r²SCAN predicts that Pb4S2SeTe (#160) (remark: doubtful) has an electron effective mass of 0.16 m_0. PBEsol predicts that Nb2O6Pb (#146) (ε_biax = +0.5% in the (0001) plane) (remark: doubtful) has an electron effective mass of 3.97 m_0. PBE+D4+U predicts that AlBr4Cu (#65) has an electron effective mass of 0.28 m_0. r²SCAN gives NbO4Y (#65) an electron effective mass of 0.89 m_0. PBEsol predicts that AlN2Y (#6) has an electron effective mass of 0.33 m_0. mBJ gives AlAuSe2 (#194) an electron effective mass of 0.19 m_0. MS2 predicts that InN3ScY (#44) has an electron effective mass of 0.40 m_0. PBE predicts that ordered Hf0.75Zr0.25O2 (#25) has an electron effective mass of 0.91 m_0. PBE gives SSe2TeZn4 (#6) (+1.5% biaxial (010) strain at constant perpendicular cell length) an electron effective mass of 0.11 m_0. PBE predicts that HgS6Zn5 (#156) has an electron effective mass of 0.16 m_0. AM05 gives ordered Mg0.6Zn0.4O (#166) an electron effective mass of 0.32 m_0. revTPSS predicts that NbSe4Tl3 (#217) has an electron effective mass of 1.27 m_0. PBE predicts that ordered Ga0.5Al0.5N (#8) (+2% biaxial (001) strain at constant perpendicular cell length) has an electron effective mass of 0.21 m_0. PBEsol gives K2Te3 (Pnma) (+3.6% shear strain between [010] and [001]) an electron effective mass of 0.22 m_0. r²SCAN predicts that KLuS2 (#166) (at 1 GPa) has an electron effective mass of 0.51 m_0. PBEsol predicts that GeMgN2 (#166) has an electron effective mass of 0.39 m_0. rev-vdW-DF2 predicts that AlB2N3 (Fmm2) (at 0.5 GPa) has an electron effective mass of 0.49 m_0. LDA gives a nanosheet of GaIn2Sb3Se9 (remark: doubtful) an electron effective mass of 0.14 m_0. PBE gives 3R-MoS2 (R3m) (+1% biaxial strain in the (0001) plane, other dimensions held) (remark: doubtful) an electron effective mass of 0.67 m_0. When MoS2 (P63/mmc) is measured, the electron mass is 0.85 m_e (approximate, electron-doped surface layer, density of order 1e13 cm-2, ARPES). mBJ gives BeO2Zn (#122) an electron effective mass of 0.45 m_0. LDA gives Sn2ZrTiO6 (Fm-3m) an electron effective mass of 0.23 m_0. PBE+SOC gives GeO6Si2 (#5) an electron effective mass of 0.57 m_0. LDA predicts that ordered W0.75Mo0.25Se2 (#187) has an electron effective mass of 0.53 m_0. LDA gives Ga2AlN3 (P3m1) an electron effective mass of 0.25 m_0.